Simulation summary

Mg2GaSbN4 in Pmn2_1, substitutional Au impurity at the Mg site, 1 in 8; r2SCAN; a-axis lattice constant 6.554 angstrom; b 5.953 angstrom; c 5.345 angstrom; doped-site bond distance d_avg, averaged over the 4 nearest neighbours 2.271 angstrom; relative change in mean atomic volume 1.534 %
Ba3Sr in C2/m, (100) surface, 6.1 Å film; r2SCAN; surface energy σ 0.31 J/m^2